First-principles data

ZrV2B2 (I4/mmm) by r2SCAN+SOC → density of states within about 0.4 eV of the Fermi level 0.495 states/eV per atom
MgZr3Pt2PdIn2 (Amm2), (010) surface, 19.6 Å film by DFT-HSE06 → density of states within about 0.2 eV of the Fermi level 0.492 states/eV per atom
Ta4Nb5 (P-3m1), Mn-on-Ta substitution (MnTa) (next to 8 Nb), substituted fraction x = 1/16 by PET-OMat-S (machine-learned potential) → substitution energy 0.12 eV
PbSn3Te4 (Cmmm), In-on-Sn substitution (InSn) (site 1 of 2), substituted fraction x = 1/12 by mBEEF (remark: doubtful: it includes the strain energy of another functional's geometry) → substitution energy 0.01 eV
wadsleyite (Mg2SiO4) (Imma), In substituting for Mg (site 1 of 3), 1 in 8 by DFT-PBEsol → substitution energy 5.64 eV
Ba7Al4Ge9 (Fmm2), neutral Ge vacancy (site 3 of 5), 40-atom cell by DFT-PBEsol → density of states within about 0.4 eV of the Fermi level 0.384 states/eV per atom
Hf3FeRh2(110) surface (P4/mmm), 8.8-Å-thick slab by DFT-PBEsol → work function 4.17 eV
CaHg, (110)-cut slab, ~10 Å thick by DFT-r2SCAN → work function 3.25 eV
InAu5Sb2 (P21/m) by SOGGA → density of states within about 0.4 eV of the Fermi level 0.363 states/eV per atom
Ni2AuGa (P4/mmm), neutral antisite Au on the Ni sublattice (AuNi), periodic cell with 32 atoms by DFT-PBEsol → density of states within about 0.4 eV of the Fermi level 0.399 states/eV per atom
Zr6ON3 (R3) by DFT-r2SCAN → density of states within about 0.4 eV of the Fermi level 0.395 states/eV per atom, energy of mixing from Zr3O2 and Zr3N2 in the R-3c structure -15.43 meV/atom
RuIr2Co(110) surface (P4/mmm), 7.5-Å-thick slab by BLYP (remark: doubtful) → magnetic moment 0.33 μB per atom
RaO, (11-20)-cut slab, ca. 12 Å thick, outermost radium exchanged for barium by DFT-PBEsol → ionization energy 2.16 eV
KNa2Cu3P2 (R-3m), Zn-on-Cu substitution (ZnCu), substituted fraction x = 1/12 by DFT-r2SCAN → lattice constant a 5.276 Å, lattice constant c 19.43 Å, mean distance from the doped site to its 2 nearest neighbours 2.285 Å, change in volume per atom 0.167 %
MnCoGa2 (P4/mmm) by PBEsol+DMFT → largest lasting moment of a d shell in the paramagnet 2.786 μB, largest instantaneous moment of a d shell 3.138 μB
4H-PbI2, freestanding sheet, 2L by PBEsol+D3 → ionization energy 6.11 eV
Ag2Al (C2/c), (001) surface, 11.5 Å film by DFT-PBEsol → work function 4.71 eV
HBiSe2O6 (Cc), freestanding sheet, 1 layer thick by HSE06+D3 → computed smallest direct gap 5.421 eV
ScRh2NiB (P4/mmm), neutral Ni vacancy (VNi), periodic cell with 30 atoms by DFT-HSE06 → density of states within about 0.4 eV of the Fermi level 0.105 states/eV per atom
K2NaMnCl6 (I4/m), neutral native Cl interstitial (Cl_i), 30-atom host supercell, chemical potentials taken from the elemental phases by PET-OMat-S (machine-learned potential) → formation energy 0.73 eV
Zr2RuRh (Amm2) by r2SCAN+rVV10 → density of states within about 0.4 eV of the Fermi level 0.483 states/eV per atom
Pt3Cu4(101) surface (I4/mmm), 8.2-Å-thick slab by r2SCAN+SOC → work function 4.92 eV
YbGa2Al2 (I4/mmm) by SevenNet-0 (machine-learned potential) → formation energy -0.39 eV per atom
ZrCu2Sn (P63/mmc), Sc-on-Zr substitution (ScZr), substituted fraction x = 1/8 by DFT-r2SCAN → density of states within about 0.4 eV of the Fermi level 0.186 states/eV per atom
CoPt3Ni3 (Imm2) by DFT-r2SCAN → lattice constant a 2.666 Å, lattice constant b 3.606 Å, lattice constant c 18.74 Å, density 15.12 g/cm³, mean distance to the nearest neighbour 2.506 Å, mean distance from Pt to its 12 nearest neighbours 2.675 Å
SrScCuTe3 (Cmcm) by SevenNet-l3i5 (machine-learned potential) → shear modulus (Hill average) 11.94 GPa, Young's modulus (Hill average) 32.35 GPa, Poisson's ratio (Hill average) 0.355, longitudinal speed of sound in a polycrystal 3.062 km/s, transverse speed of sound in a polycrystal 1.454 km/s, elastic Debye temperature 159.7 K
CsSnSb (C2/m) by DFT-r2SCAN → lattice constant a 15.06 Å, lattice constant b 4.444 Å, lattice constant c 8.708 Å, density 4.925 g/cm³, mean distance to the nearest neighbour 3.272 Å, β of the conventional cell 120.2 °
CaLa2P (R-3m), (11-20) surface, 4.0 Å film by HISS+SOC (remark: doubtful: it includes the strain energy of another functional's geometry) → surface energy 0.79 J/m²
NpAl4 (Imma) by PET-OMat-S (machine-learned potential) (remark: not the ground state) → volume 18.7 Å³ per atom
zinc-blende InSb (F-43m), Hg substituting for In, 1 in 16 by TPSS (remark: doubtful: it includes the strain energy of another functional's geometry) → substitution energy 0.66 eV
Cr2O3(010) surface (Immm), 5.8-Å-thick slab by PBEsol+U (remark: not the ground state) → electron affinity 4.33 eV; vs measured: Cr2O3 (R-3c): electron affinity = 3.93 eV
Ca2Zn3Ga4Sn (P-4m2), neutral C interstitial, 30-atom cell by DFT-PBEsol → density of states within about 0.4 eV of the Fermi level 0.290 states/eV per atom